DFT results

* LaAg2GaGe [P4/nmm, no. 129], (112) slab: DFT-r2SCAN surface energy per unit area 1.0 J m-2
* BaAl4S7 [Pmn21], (210) surface: DFT-r2SCAN surface energy per unit area 0.6 J m-2
* LaAlSi2 [P-3m1, no. 164], (10-13) slab: DFT-r2SCAN surface energy per unit area 0.9 J m-2
* LuNiC2 [Cm, no. 8], (110) slab, non-spin-polarized: DFT-r2SCAN surface energy per unit area 1.6 J m-2
* ZrVMo [Imma, no. 74], (112) slab: DFT-r2SCAN surface energy per unit area 2.5 J m-2
* Mg2CdSe3 [Cc], (13-3) surface: DFT-r2SCAN surface energy per unit area 0.5 J m-2
* Ta5B6 [Cmmm, no. 65], (101) slab: DFT-r2SCAN surface energy per unit area 3.1 J m-2
* V5Mn4Os [P4/mmm, no. 123], (103) slab: DFT-r2SCAN surface energy per unit area 2.5 J m-2